First-principles data

ZrZn2Al5 [I4/mmm]
functional: r²SCAN
dip position in the reflection spectrum: 520 nm
reflectivity at the bottom of the spectral dip: 58 %

Ag$_{12}$In$_3$Sn [P4/mmm, #123]
functional: r²SCAN
dip position in the reflection spectrum: 440 nm
reflectivity at the bottom of the spectral dip: 62 %

AcIrAsO [P4/nmm, #129]
functional: r²SCAN
dip position in the reflection spectrum: 670 nm
reflectivity at the bottom of the spectral dip: 27 %

Ca$_2$Pt$_3$Zn [R-3m, #166]
functional: r²SCAN
dip position in the reflection spectrum: 510 nm
reflectivity at the bottom of the spectral dip: 47 %

Sr$_2$Au$_2$Zn [C2/m, #12]
functional: r²SCAN
dip position in the reflection spectrum: 510 nm
reflectivity at the bottom of the spectral dip: 53 %

Ba$_4$Cu$_3$O$_6$Se [Im-3m, #229]
functional: r²SCAN
dip position in the reflection spectrum: 540 nm
reflectivity at the bottom of the spectral dip: 9 %

CaY2 [P-3m1]
functional: r²SCAN
dip position in the reflection spectrum: 400 nm
reflectivity at the bottom of the spectral dip: 40 %

BaZnBiAs [I4/mmm, #139]
functional: r2SCAN+rVV10
dip position in the reflection spectrum: 550 nm
reflectivity at the bottom of the spectral dip: 26 %

antiperovskite Sc$_3$SnC
functional: r²SCAN
dip position in the reflection spectrum: 440 nm
reflectivity at the bottom of the spectral dip: 40 %

Ti$_2$NiRu [P4/mmm, #123]
functional: r²SCAN
dip position in the reflection spectrum: 480 nm
reflectivity at the bottom of the spectral dip: 49 %

Ca$_3$Ni$_2$P$_3$ [Cmcm, #63]
functional: r²SCAN
dip position in the reflection spectrum: 460 nm
reflectivity at the bottom of the spectral dip: 26 %

Ti$_3$PtN [Pm-3m, #221]
functional: r²SCAN
dip position in the reflection spectrum: 430 nm
reflectivity at the bottom of the spectral dip: 42 %

Y$_2$MgZn$_4$Al$_3$ [P-4m2, #115]
functional: r²SCAN
dip position in the reflection spectrum: 460 nm
reflectivity at the bottom of the spectral dip: 52 %

Mg$_5$Ir$_6$Si [Immm, #71]
functional: r²SCAN
dip position in the reflection spectrum: 630 nm
reflectivity at the bottom of the spectral dip: 45 %

Y2MgIn [P4/mmm]
functional: r²SCAN
dip position in the reflection spectrum: 420 nm
reflectivity at the bottom of the spectral dip: 50 %

Y$_8$P$_3$NS$_3$ [R-3m, #166]
functional: r²SCAN
dip position in the reflection spectrum: 540 nm
reflectivity at the bottom of the spectral dip: 16 %

Mn$_2$VGe [Fm-3m, #225]
functional: r²SCAN
dip position in the reflection spectrum: 470 nm
reflectivity at the bottom of the spectral dip: 50 %

half-Heusler LiInSn [F-43m, #216]
functional: r²SCAN
dip position in the reflection spectrum: 620 nm
reflectivity at the bottom of the spectral dip: 49 %

La4SiPBr2 [P2/m]
functional: r2SCAN+rVV10
dip position in the reflection spectrum: 600 nm
reflectivity at the bottom of the spectral dip: 22 %

NaAg$_2$Cl$_4$ [Imma, #74]
functional: r2SCAN+rVV10
dip position in the reflection spectrum: 490 nm
reflectivity at the bottom of the spectral dip: 4 %

Mg3InSn4 [P4/mmm]
functional: r²SCAN
dip position in the reflection spectrum: 390 nm
reflectivity at the bottom of the spectral dip: 77 %

Sr2Ga3Ge [Fmmm]
functional: r²SCAN
dip position in the reflection spectrum: 420 nm
reflectivity at the bottom of the spectral dip: 41 %

Zr$_4$Ge$_2$CN [P-3m1, #164]
functional: r²SCAN
dip position in the reflection spectrum: 610 nm
reflectivity at the bottom of the spectral dip: 49 %

Ti$_2$GeN [R-3m, #166]
functional: r²SCAN
dip position in the reflection spectrum: 400 nm
reflectivity at the bottom of the spectral dip: 42 %

CaLaN [P3m1, #156]
functional: r2SCAN+rVV10
dip position in the reflection spectrum: 440 nm
reflectivity at the bottom of the spectral dip: 16 %

BaCaPdAu [R3m, #160]
functional: r²SCAN
dip position in the reflection spectrum: 500 nm
reflectivity at the bottom of the spectral dip: 37 %

Sc$_4$Pt$_2$AuZn [R-3m, #166]
functional: r²SCAN
dip position in the reflection spectrum: 460 nm
reflectivity at the bottom of the spectral dip: 24 %

La$_6$RhSe$_5$ [C2/m, #12]
functional: r2SCAN+rVV10
dip position in the reflection spectrum: 570 nm
reflectivity at the bottom of the spectral dip: 17 %

Sc$_5$Au$_4$Zn [P4/mmm, #123]
functional: r²SCAN
dip position in the reflection spectrum: 500 nm
reflectivity at the bottom of the spectral dip: 30 %

IrZn$_6$ [Fm-3m, #225]
functional: r²SCAN
dip position in the reflection spectrum: 510 nm
reflectivity at the bottom of the spectral dip: 35 %

MgHfIrPt [F-43m]
functional: r²SCAN
dip position in the reflection spectrum: 480 nm
reflectivity at the bottom of the spectral dip: 31 %

tricopper silicide [P6$_3$/mmc, #194]
functional: r²SCAN
dip position in the reflection spectrum: 550 nm
reflectivity at the bottom of the spectral dip: 30 %